DFT results

Calculations on a free-standing (111) film of 6 cation layers cut from polar orthorhombic (Pca21) Hf0.5Zr0.5O2 (polar axis c, Hf and Zr in alternate planes, 1×2 cell, with 2 × (OH⁻ added on the positive face and H⁺ added on the negative face), doped with 2 Y for Hf and 1 O vacancy per 91 Å² cell, dopants in the outermost cation layer at the polarization's positive face) with PBEsol on r2SCAN+rVV10 geometries (remark: not checked against measurements; includes a lasting rearrangement of the host) yield a solution energy E_sol with respect to C-type Y2O3 and monoclinic HfO2 of -1.035 eV per Y.
Calculations on a free-standing (001) film of 6 cation layers cut from monoclinic (P21/c) ZrO2 (2×1 cell, bare, doped with 1 Y for Zr and 1 interstitial H per 54 Å² cell, dopants in the outermost cation layer) with one-shot HSE06 on r2SCAN+rVV10 orbitals and geometries (remark: not checked against measurements) yield an Y substitution energy, bixbyite Y2O3 and H2O in, monoclinic ZrO2 out of -1.331 eV per Y.
With one-shot HSE06 on r2SCAN+rVV10 orbitals and geometries, we obtain for a freestanding (10-10)-oriented film of wurtzite AlN (P63mc, 6 cation layers thick) (3×2 cell, bare, doped with 1 Y for Al per 92 Å² cell, dopants in the outermost cation layer) (remark: not checked against measurements) a solution energy (taking up rock-salt YN and giving off wurtzite AlN) of -0.185 eV per Y.